zircon-type hafnium orthosilicate, complex of a N-for-O substitution and a B-for-Si substitution (N_O–B_Si), charge -1, spin 1/2, about Cs symmetry, nucleus: O with 1 Si at 1.62 Å and 2 Hf at 2.11 to 2.25 Å, 2.88 Å from the atom with the most spin, mean of 2 alike
functional: HSE06
principal ¹⁷O hyperfine value (smallest in size): -3.45 MHz
principal ¹⁷O hyperfine value (middle in size): -3.56 MHz
principal ¹⁷O hyperfine value (largest in size): -11.7 MHz
core-polarization part of the isotropic ¹⁷O hyperfine coupling: 1.93 MHz

the gas-phase silylation Ti(N(CH3)2)2Cl2 + Si2H6 → Ti(N(CH3)2)(SiH3)Cl2 + SiH3N(CH3)2
functional: ωB97X-D3(BJ)
reaction entropy at 298 K and 1 bar: 16.4 J/(mol K)
zero-point contribution to the reaction enthalpy: 2.3 kJ/mol

m-zirconium oxide, complex of a Nb-for-Zr substitution and a Ga-for-Zr substitution (Nb_Zr–Ga_Zr), ground-state configuration in each charge state
functional: HSE06
remark: not checked against measurements
change in formation energy at a hydrostatic volume change of -1.5% (charge 0): -117 meV
change in formation energy at a hydrostatic volume change of +1.5% (charge 0): 114 meV
change in formation energy at -2% biaxial strain in the (001) plane (charge 0): -475 meV
change in formation energy at +2% biaxial strain in the (001) plane (charge 0): 347 meV
change in formation energy at -1% strain under uniaxial stress along [100] (charge 0): -48 meV
change in formation energy at +1% strain under uniaxial stress along [100] (charge 0): 52 meV

bare alpha-Al2O3 (0001), Ti atom (bonded to 4 Br, and to 3 O of the surface) of intact adsorbed TiBr4, θ = 0.73 nm⁻²
functional: HSE06 ΔSCF on r²SCAN+rVV10 geometries
remark: its lab check passed, but had no case like this; partly dissociated, with a bond stretched by over 18%; its calibration, in a metal, may not carry over; less sure, as electrons probably drifted into a level that the hole pulls down; less sure for a transition metal in a compound
core-level Ti 2p3/2 binding energy (from the vacuum level of the adsorbate-free surface, calibrated to one measured line): 463.29 eV

reaction Co(iPr-dad)2* → Co(CH3CH(CH3)NCHCNCH(CH3)CH3)(iPr-dad)* + H* on Co/Si-terminated CoSi(100) precovered with 2.6 CH3 per nm², 1.56 nm² cell, iPr-dad: 1,4-diisopropyl-1,4-diazabutadiene
functional: harmonic transition-state theory on r²SCAN+rVV10//rev-vdW-DF2
remark: the same calculation in rev-vdW-DF2 missed its lab check on clean surfaces' barriers; the energy of spin polarization is rev-vdW-DF2's; any barrier to entering the layer is left out; the slab's lower magnetic state isn't used; may be too fast, as any rise to the separated fragments isn't counted
log10 of the reaction probability per collision from the gas (300 °C, if the layer doesn't block it): -1.0

non-crystalline In–Ga–Zn oxide with [In]:[Ga]:[Zn] = 1:2:1, Ga atom (bonded to 4 O; 3.89 Å from the defect) at an O vacancy (charge +2; the missing O was bonded to 1 In, 1 Ga and 2 Zn; nearest metals Ga at 2.5 Å, In at 2.6 Å, Zn at 2.6 Å, Zn at 3.4 Å and Ga at 3.5 Å)
functional: r2SCAN
remark: not checked against measurements; a learned potential made the glass; without the cell's charged background, about 0.2 eV higher per unit of positive charge; with the core hole its sign may differ
initial-state Ga 1s binding-energy shift (relative to its element's mean in the defect-free film): 0.18 eV
initial-state Ga 1s binding-energy shift (relative to the same atom without the defect): 0.26 eV

a single Ru adatom on Ni(111) under 1.5% of biaxial tension
functional: transition-state theory on RPBE
remark: not checked against measurements
rate per path of hopping in the easiest direction (25 °C): 7.3e+10 s⁻¹

clean Si(111)-2×2 with adatoms, band of the symmetric Si-H stretch of SiH2 bonded to two Si (one mode per cell) at the reacting site after the step Si2H6(g) → Si2H5* + H* (at an adatom and the nearest rest atom (bare Si and bare Si)), 1.5 nm² cell
functional: r²SCAN+rVV10
remark: not checked against measurements; the product may have lower forms
infrared intensity (per cell, field normal to the surface): 2.7 km/mol

gas-phase dissociative ionization e⁻ + YCl3(PMe3) → YCl2(PMe3)⁺ + Cl + 2 e⁻
functional: ωB97M-V//ωB97X-D3(BJ)
remark: not checked against measurements
thermochemical threshold energy at 0 K: 11.00 eV

Ru2Al3 [I4/mmm], Ni migration by the vacancy mechanism, on Al's site, paired with a vacancy of Al
functional: r2SCAN
Bader charge of Ni (at the transition state): -0.65 e
magnetic moment of Ni (at the transition state): 0.71 μB
relaxation volume (at the transition state): -9.1 Å³
shortest Ni-Al distance (at the transition state): 2.44 Å
shortest Ni-Ru distance (at the transition state): 2.53 Å

NH adsorbate on the CoAl(110) slab with mixed Al–Co termination and a pre-existing adlayer of 6.6 AlCl units per nm², simulation cell of 0.91 nm² in the surface plane
functional: r²SCAN+rVV10//rev-vdW-DF2
remark: the same calculation in rev-vdW-DF2 missed its lab check on clean surfaces; the slab's lower magnetic state isn't used
formation energy (against NH3(g) and H2(g)): -0.23 eV
change in adsorption energy from the clean surface (positive if weaker): 0.30 eV

elementary step CH3CH2OH* ⟶ CH2CH2OH* + H* on an Ir(111) surface precovered with hexafluoroacetylacetonate at 1.9 nm⁻², 1.61 nm² cell, hfac: hexafluoroacetylacetonate
functional: rev-vdW-DF2
remark: this method missed its lab check on clean surfaces' barriers
activation barrier from the adsorbed reactant: 0.69 eV
reverse activation barrier from the separately adsorbed products: 0.64 eV

amorphous In-Ga oxide (In:Ga = 1:1), Ga atom (bonded to 4 O; 2.56 Å from the defect) at interstitial H (charge -1; as a hydroxyl; nearest metals Ga at 2.3 Å, Ga at 2.6 Å, In at 2.6 Å, Ga at 2.6 Å and In at 2.7 Å)
functional: r2SCAN
remark: not checked against measurements; a learned potential made the glass; metals trap two of the electrons, and in HSE06 such forms are almost never as stable as charge +1; includes a lasting rearrangement of the glass; without the cell's charged background, about 0.2 eV higher per unit of positive charge; with the core hole its sign may differ
initial-state Ga 1s binding-energy shift (relative to its element's mean in the defect-free film): 0.23 eV
initial-state Ga 1s binding-energy shift (relative to the same atom without the defect): 0.32 eV

cubic boron arsenide, Pt-for-B substitution (Pt_B), chemical potentials referenced to the elemental phases
functional: HSE06
remark: a hybrid suits this metal reservoir poorly; not checked against measurements
formation energy with Fermi level in mid gap: 2.70 eV
most stable charge with Fermi level in mid gap: 0.00 e
formation energy with Fermi level at valence band top (charge +1): 2.14 eV
formation energy with Fermi level at valence band top (charge 0): 2.70 eV
formation energy with Fermi level at valence band top (charge -1): 3.90 eV

clean Ge(111)-2×2 with adatoms, neutral S atom on Ge's site, 1.66 nm² cell
functional: RPBE//r²SCAN+rVV10
remark: r2SCAN+rVV10 missed its lab check; the dopant has lost some of that site's bonds
segregation energy from the sixth atomic layer to an adatom's place (negative if favourable): -1.39 eV

dehydrated amorphous SiO2 surface exposing strained silicon atoms and bearing 1.4 free OH groups per square nanometer, C atom (bonded to O and Co; one of 2 alike) of intact adsorbed CoCp(CO)2, θ = 0.69 nm⁻²
functional: r²SCAN ΔSCF on r²SCAN+rVV10 geometries
remark: not checked against measurements; one small patch, and a learned potential made the glass; the surface is metastable, as it has a lower form; at best metastable, as a reacted form is lower
initial-state part of the C 1s shift (relative to C bonded to O and Co in gaseous CoCp(CO)2): 1.82 eV

aqueous conversion of [Fe(C4H2O4)(H2O)4]⁺ (octahedral, sextet, ligand bound by 2 carboxyl O) to [Fe(C4H3O4)(OH)(H2O)4]⁺ (octahedral, sextet, ligand bound by 1 carboxyl O, protonated at carboxyl O), balanced by liquid water; ligand, in any protonation state: maleate
functional: ωB97M-V/SMD//B3LYP-D4 with no outer waters
remark: not checked against measurements
standard Gibbs energy change at 25 °C: 3.8 kJ/mol

Mo(211) + 2.1 S/nm² (adsorbed on the bare surface), removal of one surface atom as Mo(g), lateral cell area of 0.97 nm²
functional: RPBE//r²SCAN+rVV10
remark: not checked against measurements; an upper bound; r2SCAN+rVV10's magnetism here may be an artefact
removal energy (at the easiest site found, with any ligands taken from the surface): 6.27 eV

reaction Al(iPr-amd)Cl* → AlCl* + iPr-amd* on Al-terminated NiAl(100), iPr-amd: N,N'-diisopropylacetamidinate
functional: r²SCAN+rVV10//rev-vdW-DF2
remark: the same calculation in rev-vdW-DF2 missed its lab check; DFT didn't follow the whole path
activation barrier from the adsorbed reactant: 1.18 eV

a single Mn adatom on Pt(111) under 3% of biaxial tension
functional: transition-state theory on PBEsol
remark: not checked against measurements
rate per path of hopping in the easiest direction (25 °C): 5e+09 s⁻¹
rate per path of hopping in the easiest direction (100 °C): 1.8e+10 s⁻¹
rate per path of hopping in the easiest direction (250 °C): 7.7e+10 s⁻¹

Al(CH3)2ClF* dissociation into Al(CH3)ClF* and CH3* on the Al/Ru-terminated RuAl(110) surface
functional: RPBE//rev-vdW-DF2
remark: this method puts whole depositions too far uphill; an adsorbate has partly split
reaction energy (each species adsorbed separately): -0.70 eV

MoO2Br2* on Mo3Si(110) (Si-terminated) with 7.4 Cl per nm² pre-adsorbed, simulation cell of 1.35 nm² in the surface plane
functional: rev-vdW-DF2
remark: the layer rearranges into a higher form than its reference, and a lower one may exist
net Bader charge on the adsorbate: -0.44 e
work function change on adsorption: 0.11 eV
highest harmonic wavenumber of the adsorbate: 992 cm-1

the reaction EtCpH* → (EtCp)* + H* on Al-terminated Ni2Al3(10-11), EtCpH: 1-ethylcyclopentadiene
functional: r²SCAN+rVV10//rev-vdW-DF2
remark: the same calculation in rev-vdW-DF2 missed its lab check
activation barrier from the adsorbed reactant: 0.63 eV
energy of the transition state relative to the gas-phase reactant: -1.47 eV

Si0.5Ge0.5(100) surface with OH on the dimer Si and H on the dimer Ge, in a zigzag pattern along each row, band of the Si-O stretch of OH bonded to Si (mixed with the motion of the slab's own bonds; bend of OH bonded to Si; 2 modes per cell) at the reacting site after the step O-H* + HfCl4 → O-HfCl3* + HCl, lateral cell size 1.2 nm²
functional: r²SCAN+rVV10
remark: one random arrangement of the alloy; the product may have lower forms
harmonic wavenumber (intensity-weighted mean): 896 cm-1
harmonic wavenumber with D in place of H: 848 cm-1

low-k OSG Si-C hydrolysis (aqueous, ethylenediamine-assisted, cluster model Si(OSiH3)(OH)2-CH3), associative pathway, 3 additional explicit waters, etchant concentration 1 mol/L
functional: LC-ωPBE-D3(BJ)/SMD//B3LYP-D4
remark: this method missed its lab check
Gibbs energy barrier at 25 °C (largest rise from the reactants or any minimum reached first): 154.6 kJ/mol
log10 of the Eyring rate per bond in s⁻¹ (25 °C, 1 mol/L of etchant): -14.3

iron at the coincidence-lattice interface of copper (111) with the tantalum-terminated (0001) face of WC-type TaN, Γ = 1/0.66 atoms/nm², 4:3 interface supercell, twisted by 30°, TaN lattice strained -0.6% and -0.6%
functional: PBEsol
remark: not checked against measurements; an idealized interface, with no sites tried inside the TaN
segregation energy from a substitutional site in bulk Cu (negative if bound) (most stable site): -0.50 eV

gas-phase oxidative addition Rh(EtCp) + PH3 → RhH(EtCp)(PH2)
functional: collision theory for hard spheres 5 Å across
remark: not checked against measurements; no saddle was found, and the real rate may be far lower; needs a change of spin, so may be far slower; may be far slower at low pressure
log10 of an upper bound on the rate constant in cm³ molecule⁻¹ s⁻¹ (100 °C, singlet path, high-pressure limit): -9.4
log10 of an upper bound on the rate constant in cm³ molecule⁻¹ s⁻¹ (200 °C, singlet path, high-pressure limit): -9.3
log10 of an upper bound on the rate constant in cm³ molecule⁻¹ s⁻¹ (300 °C, singlet path, high-pressure limit): -9.3
log10 of an upper bound on the rate constant in cm³ molecule⁻¹ s⁻¹ (400 °C, singlet path, high-pressure limit): -9.3

anatase TiO2(001) hydroxylated to 4.7 terminal OH groups/nm², O atom (in CHO2; bonded to C, and to Ti of the surface; one of 2 alike) of the adsorbed product of the step OH* + HCOOH → O2CH* + H2O, θ = 0.78 nm⁻²
functional: r²SCAN ΔSCF on r²SCAN+rVV10 geometries
remark: the real surface's full reconstruction is left out; the product may have lower forms
core-level O 1s binding energy (from the vacuum level of the adsorbate-free surface, calibrated to one measured line): 538.10 eV
core-level O 1s binding-energy shift (relative to the substrate's own line): 2.44 eV
initial-state part of the O 1s shift (relative to the substrate's own line): 0.87 eV
final-state (screening) part of the O 1s shift (relative to the substrate's own line): 1.57 eV

Ta(CH3)Cl2I2 + HI → TaCl2I3 + CH4 (gas-phase protonolysis)
functional: transition-state theory with Eckart tunneling on ωB97M-V//ωB97X-D3(BJ)
remark: this method missed its lab check on rates
log10 of the reaction probability per collision (100 °C, high-pressure limit): -11.1
log10 of the reaction probability per collision (200 °C, high-pressure limit): -9.8
log10 of the reaction probability per collision (300 °C, high-pressure limit): -9.0
log10 of the reaction probability per collision (400 °C, high-pressure limit): -8.4

product-complex minimum on the gas-phase potential energy surface for the protolysis InF3 + HBr → InBrF2 + HF, multiplicity: singlet
functional: ωB97X-D3(BJ)
entropy at 298 K and 1 bar relative to the separated reactants: -120.8 J/(mol K)
F-H distance (additional bond between the two reactants): 1.54 Å
F-H Mayer bond order (additional bond between the two reactants): 0.16
total Hirshfeld charge on the first reactant's atoms: -0.03 e

amorphous indium zinc oxide with an atomic In:Zn ratio of 1:2, In atom (bonded to 6 O at 2.10 to 2.46 Å), quenched structure 5, no defects
functional: r2SCAN
remark: such values missed their lab check, which had only other elements; a learned potential made the glass
quadrupole coupling C_Q of ¹¹⁵In: 141 MHz
field-gradient asymmetry η: 0.70

copper-containing Σ = 3 (111)[1-10] symmetrical tilt (coherent twin) boundary in face-centred cubic Al, substitutional (Al replaced), solute loading 7.24 atoms per nm²
functional: LAK + Landauer transport
remark: the same calculation in r2SCAN missed its lab check on pure metals' clean boundaries; the solute hardly binds there; the solute's site lies off the boundary plane; may not be converged
specific resistance added to the clean boundary's: 0.102 fΩ m²
specific resistance: 0.236 fΩ m²
mean electron reflection probability: 24.5 %
Landauer conductance per area: 1.034 ×10¹⁵ S/m²